{"formula": "PtPd2", "sg": "I4/mmm, No. 139", "case": "(001) facet, 5.9 Å film", "xc": "r2SCAN meta-GGA", "electron work function [eV]": 5.1}
{"formula": "Si2GeO6", "sg": "C2", "case": "Ag substituting for Ge, 1 in 4", "xc": "GGA-PBE", "total spin moment ms of the cell [μB]": 1, "maximum spin magnetic moment on a single atom [μB]": 0.171}